Computed values

RPBE//r2SCAN+rVV10 gives the etch step H(g) → H (on its neighbour Si), with the surface's Ge-Si parted (the first reaction of H• near the Ge-Si back bond of (*Si)2GeF2; once the site has reacted with 1 F2) on Si0.5Ge0.5(100)-(2×1) with one F per dimer atom (at a site where one Si atom starts bonded to Si at 2.35, Ge at 2.39, Ge at 2.39, Ge at 2.40 Å, 1.22 nm² cell) (remark: not checked against measurements; its electronic state is in doubt; one random arrangement of the alloy) a reaction energy (from the separated reactants to the product) of -0.95 eV. PBE0-D3(BJ) on r2SCAN+rVV10 geometries gives the reaction Ta-N + HF → Ta-F + H-N of one molecule with one Ta-N bond in amorphous-phase Ta3N5 (one bond chosen for a low-lying TS, d(Ta–N) = 1.96 Å, ∠Ta–N–Ta = 98° and 151° from this bond, 5 N on the attacked Ta, 3 Ta on the leaving N) (remark: the same calculation in r2SCAN+rVV10 missed its lab check on reaction energies; a learned potential made the glass; other bonds change too; the search is unsure in glasses with a metal; the molecule falls apart with no barrier; the attacked bond doesn't fully break) a reaction energy (from the free gas and the empty glass, negative if favourable) of -0.68 eV. r2SCAN+rVV10 gives the reaction O-H* + HfCp(OMe)3 → O-Hf(C5H5)(OMe)2* + MeOH (HfCp(OMe)3 = (cyclopentadienyl)trimethoxohafnium) on amorphous SiO2 surface bearing 4.1 OH groups per nm² (A = 1.45 nm² per cell) (remark: not checked against measurements; one patch of a glass that a learned potential made; the slab has a lower form) a reaction energy (from the separated reactants to the adsorbed products) of -1.77 eV, a reaction energy (from the separated reactants to the separated products) of -1.13 eV and a desorption energy of the gaseous product of 0.64 eV. rev-vdW-DF2//r2SCAN+rVV10 gives the reaction [CHO2]* + HfCp(NMe2)3 → NMe2* + [CHO2]Hf(C5H5)(NMe2)2* (HfCp(NMe2)3 = (cyclopentadienyl)tris(dimethylamido)hafnium) at a full inhibitor layer of HCOOH (bound by HCOOH + OH* → CHO2* + H2O; 6.7 per nm²), less one molecule per cell, on amorphous HfO2 surface bearing 6.7 OH groups per nm² (A = 1.19 nm² per cell) (remark: not checked against measurements; one patch of a glass that a learned potential made) a reaction energy (from the separated reactants to the adsorbed products) of -1.06 eV. r2SCAN+rVV10//rev-vdW-DF2 gives the reaction Mo(NH3)(CO)3* → Mo(NH2)(CO)3* + H* on Mo/N-terminated β-Mo2N(001) (remark: this method puts whole depositions too far uphill) a reaction energy (each species adsorbed separately) of -0.19 eV. r2SCAN+rVV10//rev-vdW-DF2 predicts that the reaction CH3C(CH2)O* → CH3C(CH)O* + H* on Mo(110) (remark: not checked against measurements) has a reaction energy (each species adsorbed separately) of -0.52 eV. optB88-vdW//rev-vdW-DF2 gives the decomposition of chemisorbed or physisorbed CH3NH2 to surface-bound CH3NH and H on Al/Co-terminated CoAl(110) (remark: not checked against measurements) a reaction energy (each species adsorbed separately) of -0.36 eV. HSE06-D3(BJ)//r2SCAN+rVV10 gives the etch step (*Si)3SiF + F2(g) → (*Si)2SiF2 + *SiF (F2 breaking the Si-Si back bond) on Si(111):F with one F per top Si (surface area of 1.15 nm² per cell) (remark: not checked against measurements) a reaction energy (from the separated reactants to the product) of -6.49 eV. RPBE//r2SCAN+rVV10 predicts that the reaction Cl* + H* → HCl(g) (recombinative desorption) at neighbouring atoms of two dimers in one row (Si-Cl and Si-H) on H/Si(001)-(2×1) (H on the remaining sites, one C at the other end of the first atom's dimer) (A = 2.36 nm² per surface cell) (remark: not checked against measurements; a state with two lone dangling bonds may have a lower, spin-polarized form) has a reaction energy (to the separated products) of 2.87 eV, a reaction energy (to the adsorbed products, before desorption) of 2.85 eV and a desorption energy of the gaseous product of 0.02 eV. optB88-vdW//r2SCAN+rVV10 predicts that the reaction O-H* + Ru(cymene)(chd) → O-Ru(chd)(cymene·H)* (Ru(cymene)(chd) = (1,3-cyclohexadiene)(p-cymene)ruthenium) on amorphous Al2O3 surface bearing 7.2 OH groups per nm² (A = 1.11 nm² per cell) (remark: not checked against measurements; one patch of a glass that a learned potential made; the slab has a lower form) has a reaction energy (from the separated reactants to the adsorbed products) of -0.41 eV. rev-vdW-DF2 predicts that the reaction TiCpCl3* + AlH2* → TiCpCl2* + AlH2Cl* on Al-terminated Al3Ti(110) (remark: this method puts whole depositions too far uphill) has a reaction energy (each species adsorbed separately) of -1.17 eV. optB88-vdW//rev-vdW-DF2 gives the reaction CH3NHCH* → CH3NHC* + H* on Ni(111) (remark: not checked against measurements) a reaction energy (each species adsorbed separately) of -0.64 eV. optB88-vdW//rev-vdW-DF2 predicts that the reaction cyclo[C(CF3)CHC(CF3)OSiHO]* → SiHOC(CF3)(CHC(CF3)(O))* on Cu(111) (remark: not checked against measurements) has a reaction energy (each species adsorbed separately) of 1.03 eV. rev-vdW-DF2 predicts that SiF2N(CH3)2(a) → SiFN(CH3)2(a) + F(a) on the (110) face of CsCl-prototype RuSi terminated by both Ru and Si (remark: not checked against measurements) has a reaction energy (each species adsorbed separately) of 0.77 eV. rev-vdW-DF2 gives the dissociation of adsorbed cyclo[CH(SiH2)CHCHCHCH] into adsorbed Cp and SiH2 on Si-terminated IrSi(011) (lattice parameters b < a < c) (remark: not checked against measurements) a reaction energy (each species adsorbed separately) of 0.32 eV. rev-vdW-DF2 gives the surface reaction cyclo[C(CHC)CHCHCHCH]* → cyclo[C(CHC)CCHCHCH]* + H* over the Al-terminated (100) plane of RuAl (remark: not checked against measurements) a reaction energy (each species adsorbed separately) of 0.42 eV. rev-vdW-DF2 predicts that SiCl3* dissociation to SiCl2* + Cl* at the (0001) surface of ruthenium (remark: not checked against measurements) has a reaction energy (each species adsorbed separately) of -0.85 eV. optB88-vdW//rev-vdW-DF2 gives the dissociation of adsorbed Ir(C2H4) into adsorbed Ir and adsorbed C2H4 on the Ir(111) surface at an initial iodine coverage of 3.9 atoms/nm² (in-plane cell area 1.03 nm²) (remark: this method puts whole depositions too far uphill) a reaction energy (each species adsorbed separately) of 0.48 eV. rev-vdW-DF2 predicts that the dissociation of adsorbed MoO(OH) into adsorbed MoO2 and H on Mo/Si-terminated tetragonal MoSi2(110) (remark: this method puts whole depositions too far uphill) has a reaction energy (each species adsorbed separately) of -0.11 eV. optB88-vdW//rev-vdW-DF2 predicts that the reaction cyclo[CH(SiI3)CHCHCHCH]* → (Cp)* + SiI3* on Si-terminated TiSi(210) (axes b < c < a) (remark: not checked against measurements; an adsorbate has partly split) has a reaction energy (each species adsorbed separately) of -1.32 eV. rev-vdW-DF2 predicts that the Pt(CH3) + O → Pt(CH2) + OH reaction with all species adsorbed on Pt(111) (remark: this method puts whole depositions too far uphill) has a reaction energy (each species adsorbed separately) of 0.06 eV. optB88-vdW//r2SCAN+rVV10 predicts that the reaction SiH2I2 → SiHI* + H* + I* (in which further bonds part too) on clean W(110) (A = 1.13 nm² per cell) (remark: not checked against measurements; other bonds change too) has a reaction energy (from the separated reactants to the adsorbed products) of -4.55 eV. r2SCAN+rVV10//rev-vdW-DF2 predicts that Al(CH2CHCH2)Cl* dissociation into AlCl* and CH2CHCH2* on the Al/Rh-terminated RhAl(110) surface (remark: this method puts whole depositions too far uphill) has a reaction energy (each species adsorbed separately) of -0.41 eV. HSE06-D3(BJ)//r2SCAN+rVV10 gives the reaction SiHCl3 → SiHCl2* + Cl* on Ge(100)-p(2×2) (bare surface, buckled dimers) (A = 1.28 nm² per cell) (remark: not checked against measurements) a reaction energy (from the separated reactants to the adsorbed products) of -1.85 eV.